Computed values

Within LDA, CaHfPd10 in P6/mmm is found to have a theoretical band gap of 0.00 eV.

NiB in P6_3/mmc ((0001) in-plane biaxial strain of +2%) was studied in RPBE, where its theoretical band gap equals 0.00 eV. In the lab, unstrained NiB (Cmcm) shows a band gap of 0 eV (metallic, no gap).

Cs4TiSnCl12 in P4/mmm (at 0.5 GPa) was studied in HSEsol, where its theoretical band gap equals 3.66 eV.

defect chalcopyrite CdGa2Te4 was studied in HSE06@PBE, where its theoretical band gap equals 1.75 eV.

In5Al3N8 in P1 was studied in vdW-DF2 (remark: doubtful: the cells may differ in a second way, such as a distortion that only some of them made, so their differences needn't come from the stated change), where its theoretical band gap equals 1.13 eV.

AlB3As4 in P-43m ((001) in-plane biaxial strain of -4.5%, no out-of-plane cell relaxation) was studied in rSCAN, where its theoretical band gap equals 0.66 eV.

SnH4 in Cmcm was studied in HSEsol, where its theoretical band gap equals 0.00 eV.

Within GW (G0W0@PBE), ScAlO3 in R3c is found to have a theoretical band gap of 7.23 eV.

Within PBEsol, LiNbO3 in P2_1/c (+1% [010] uniaxial strain) is found to have a theoretical band gap of 3.36 eV. As measured, unstrained LiNbO3 (R3c) has an optical gap of 3.7 eV (single crystal).

Within LDA, L12 Ni3Fe ((001) in-plane biaxial strain of +3%, no out-of-plane cell relaxation) is found to have a theoretical band gap of 0.00 eV.

Within PBE, a two-dimensional crystal of SnSiS2Se2 is found to have a theoretical band gap of 0.18 eV.

Within GLLB-SC, GeSi3 in P3m1 ((0001) in-plane biaxial strain of +2.4%) is found to have a theoretical band gap of 0.48 eV.